First-principles data

[r²SCAN] WCa3N4 (Pnma, #62): mean Bader charge (Ca) = 1.48 e, mean Bader charge (W) = 2.34 e, mean Bader charge (N) = -1.70 e
[r2SCAN+U+rVV10] MnAgKBr4 (P21/m, #11): mean Bader charge (K) = 0.87 e, mean Bader charge (Ag) = 0.51 e, mean Bader charge (Mn) = 1.29 e, mean Bader charge (Br) = -0.67 e
[r²SCAN] AlPtRhMg (F-43m, #216): mean Bader charge (Mg) = 1.62 e, mean Bader charge (Rh) = -1.42 e, mean Bader charge (Pt) = -2.21 e, mean Bader charge (Al) = 2.01 e
[r²SCAN] BiLaO3 (R3c, #161): mean Bader charge (La) = 2.14 e, mean Bader charge (Bi) = 1.83 e, mean Bader charge (O) = -1.32 e
[r²SCAN] La3BiO7 (Cmcm): mean Bader charge (La) = 2.17 e, mean Bader charge (Bi) = 2.60 e, mean Bader charge (O) = -1.30 e
[r2SCAN+rVV10] La4N2SeS2 (C2/m, #12): mean Bader charge (La) = 1.84 e, mean Bader charge (N) = -1.65 e, mean Bader charge (Se) = -1.28 e, mean Bader charge (S) = -1.39 e
[r2SCAN+rVV10] Ta2Ba3Se9 (P21/c, #14): mean Bader charge (Ba) = 1.50 e, mean Bader charge (Ta) = 1.88 e, mean Bader charge (Se) = -0.92 e
[r²SCAN] RuZrBa3O7 (I4mm, #107): mean Bader charge (Ba) = 1.56 e, mean Bader charge (Zr) = 2.62 e, mean Bader charge (Ru) = 1.79 e, mean Bader charge (O) = -1.30 e
[r2SCAN+rVV10] SnBa2Se2S2 (P21/m, #11): mean Bader charge (Ba) = 1.50 e, mean Bader charge (Sn) = 1.37 e, mean Bader charge (Se) = -1.05 e, mean Bader charge (S) = -1.14 e
[r²SCAN] SnRh5 (C2/m, #12): mean Bader charge (Rh) = -0.17 e, mean Bader charge (Sn) = 0.87 e
[r2SCAN+rVV10] LiSiH6I (P1, #1): mean Bader charge (Li) = 0.90 e, mean Bader charge (Si) = 2.74 e, mean Bader charge (H) = -0.46 e, mean Bader charge (I) = -0.85 e
[r²SCAN] AuCu3Ca2Ge4 (P-4m2, #115): mean Bader charge (Ca) = 1.42 e, mean Bader charge (Cu) = -0.24 e, mean Bader charge (Au) = -0.86 e, mean Bader charge (Ge) = -0.31 e